DFT results

| formula | space group | functional | calculated band gap [eV] |
|---|---|---|---|
| FeBi2LaO6 | R3, rhombohedral | HSE06 | 3.08 |